Simulation summary

crystal & symmetry & theory & formation enthalpy [eV atom⁻¹] & lab value \\
\hline
γ-Ni₂SiO₄ & - & revPBE & -1.4 & formation enthalpy -328 kcal/mol (spinel, 298 K) \\
BaTe₄O₉ & #15 & HSE06, corrected for spin-orbit coupling & -1.3 & - \\
Sn2P2Se6 & P21/c & OFR2 & -0.2 & - \\
IrSn₂ & #225 & revPBE & -0.3 & - \\
zincblende ZnS & - & optB86b-vdW & -0.8 & formation enthalpy -202.9 kJ/mol (sphalerite, 298 K) \\
Pb2NbO2(SeO3)2Cl & P21 & r2SCAN+D3 & -1.6 & - \\
LuAu2 & I4/mmm & GGA-PBE & -0.9 & - \\
KYbSiS₄ & #4 & rVV10 & -1.3 & - \\